{"compound": "monoclinic Si3CSn2 (010)", "space_group": "Cm, No. 8", "system": "thickness t = 3.8 Å", "method": "optB88-vdW", "VBM depth below vacuum [eV]": 5.0}
{"compound": "monoclinic CuAlTe2", "space_group": "Pm, No. 6", "system": "sheet, 3-layer stack", "method": "r2SCAN+D3(BJ)", "VBM depth below vacuum [eV]": 4.6}
{"compound": "inverse trirutile Cr2WO6 (100)", "system": "thickness t = 6.8 Å", "method": "HSE06", "remark": "not the ground state", "VBM depth below vacuum [eV]": 7.2}
{"compound": "alpha-Ga2O3 (0001)", "system": "thickness t = 6.7 Å", "method": "r2SCAN", "VBM depth below vacuum [eV]": 7.3}
{"compound": "In8TeS2Se5", "system": "neutral Se-on-S antisite (site 2 of 2) in a sheet, supercell of 32 atoms", "method": "HSE06", "remark": "doubtful", "VBM depth below vacuum [eV]": 6.3}
{"compound": "orthorhombic ScBiO3 (100)", "space_group": "Pnma, No. 62", "system": "thickness t = 11.7 Å", "method": "SOGGA", "VBM depth below vacuum [eV]": 5.5}
{"compound": "orthorhombic InAlPAs (100)", "space_group": "Pmn21, No. 31", "system": "thickness t = 6.1 Å", "method": "r2SCAN+rVV10", "VBM depth below vacuum [eV]": 5.6}
{"compound": "orthorhombic Ag3PTe4 (100)", "space_group": "Pmn21, No. 31", "system": "thickness t = 17.3 Å", "method": "LDA", "VBM depth below vacuum [eV]": 4.8}
{"compound": "Ba4SbS2", "space_group": "Cmcm", "system": "(110) surface, 8.9 Å film", "method": "r2SCAN+D4", "VBM depth below vacuum [eV]": 1.9}
{"compound": "trigonal Li3LaAs2 (10-10)", "space_group": "P-3m1, No. 164", "system": "thickness t = 14.9 Å", "method": "r2SCAN", "VBM depth below vacuum [eV]": 4.1}
{"compound": "PtSnSe", "system": "(100) film, around 9 angstroms thick, outermost tin swapped out for silicon", "method": "r2SCAN", "VBM depth below vacuum [eV]": 5.1}
{"compound": "LaAt3", "system": "substitutional Br on the At site (2-fold site) in a sheet, 1 out of 24", "method": "PBEsol", "VBM depth below vacuum [eV]": 5.4}
{"compound": "KCuO2", "system": "(100) film, around 9 angstroms thick, outermost potassium swapped out for rubidium", "method": "HSE06", "VBM depth below vacuum [eV]": 4.7}
{"compound": "Sr3Bi2", "space_group": "P-3m1", "system": "(11-20) surface, 5.6 Å film", "method": "r2SCAN+SOC", "VBM depth below vacuum [eV]": 3.1}
{"compound": "beta-UCdO4 (010)", "system": "thickness t = 3.5 Å", "method": "HSEsol", "VBM depth below vacuum [eV]": 7.7}
{"compound": "Lu2O2Se", "space_group": "P-3m1", "system": "(11-20) surface, 7.4 Å film", "method": "PBEsol", "VBM depth below vacuum [eV]": 4.5}